* Ti2TaZn6 (P6/mmm), Ag substituting for Zn, 1 in 18: SevenNet-l3i5 (machine-learned potential) substitution energy 0.6 eV
* YbAgSe2 (P212121), Pb substituting for Ag, 1 in 8: r2SCAN (remark: doubtful: two programs disagree under PBEsol) substitution energy -0.8 eV
* CuGa$_2$AsSe$_2$ (#119), Sn on the As site, 1 in 9: N12 substitution energy 1.7 eV
* perovskite YGaO$_3$ (#62), Sn on the Ga site, 1 in 8: PBEsol substitution energy 3.1 eV
* wolframite-type GaTaO$_4$, C on the O site (next to 2 Ga and 1 Ta), 1 in 16: r2SCAN+D3(BJ)-ATM substitution energy 8.1 eV
* Hf6RhSn2 (P-62m), Sc substituting for Hf (13-fold site), 1 in 18: HSE06 substitution energy -0.2 eV
* BaPd2Al9 (P6/mmm), Pt substituting for Pd, 1 in 4: r2SCAN substitution energy -0.8 eV
* monoclinic Y$_2$O$_3$, Ta on the Y site (site 2 of 3), 1 in 18: r2SCAN substitution energy 5.1 eV
* TaPd (#129), Cd on the Pd site, 1 in 16: PBEsol substitution energy 1.6 eV
* BaHf$_3$N$_4$ (#194), P on the N site (3-fold site), 1 in 24: mBEEF (remark: doubtful: it includes the strain energy of another functional's geometry) substitution energy 2.2 eV
* ordered Cd$_{0.4}$Zn$_{0.6}$S$_{0.2}$Se$_{0.8}$ (#160), In on the Cd site (next to 3 S and 1 Se), 1 in 8: r2SCAN substitution energy 1.2 eV
* ordered Sn$_{0.25}$Ge$_{0.75}$Se$_{0.25}$Te$_{0.75}$ (#8), Al on the Ge site (site 3 of 3), 1 in 18: HSE06 substitution energy -0.2 eV
* BaSrPdAg (#216), Cd on the Ag site, 1 in 8: WC (remark: doubtful: it includes the strain energy of another functional's geometry) substitution energy 0.1 eV
* MgTi$_2$O$_4$ (#160), S on the O site (site 4 of 4), 1 in 16: r2SCAN+D3(BJ) (remark: doubtful: it includes the strain energy of another functional's geometry) substitution energy 4.0 eV
* BaCuSn (#187), Co on the Cu site, 1 in 8: HSE06 substitution energy 0.2 eV
* Sc2HfRu3 (P-3m1), Cu substituting for Ru (next to 1 Hf and 7 Sc), 1 in 18: HSE06 (remark: doubtful: it includes the strain energy of another functional's geometry) substitution energy 0.4 eV
* Mg3Cd2ZnTe6 (P-4m2), Sb substituting for Te (site 2 of 3), 1 in 24: PBEsol substitution energy 1.9 eV
* Ba$_2$Zn$_6$Sn$_3$ (#157), La on the Ba site, 1 in 6: r2SCAN+SOC (remark: doubtful: it includes the strain energy of another functional's geometry) substitution energy -0.4 eV
* TaAs (#109), Pb on the Ta site, 1 in 18: r2SCAN+rVV10 substitution energy 4.9 eV
* MgHg2Zn2Te5 (R3m), Ga substituting for Hg (site 1 of 2), 1 in 8: vdW-DF3-opt2 (remark: doubtful: it includes the strain energy of another functional's geometry) substitution energy 0.1 eV
* skutterudite RhAs$_3$, Co on the Rh site, 1 in 8: PBEsol substitution energy 0.5 eV
* InSeO3F (P21/m, #11), hydrogen-on-oxygen substitution (HO) (2-fold site), 1 in 12: HSE06 substitution energy 3.6 eV
* Ba4PtPd2 (I-42d), Al substituting for Pt, 1 in 4: PBEsol substitution energy 1.8 eV
* ScZr$_3$Sn$_2$ (#115), Sb on the Sn site, 1 in 8: PET-OMat-S (machine-learned potential) substitution energy -0.6 eV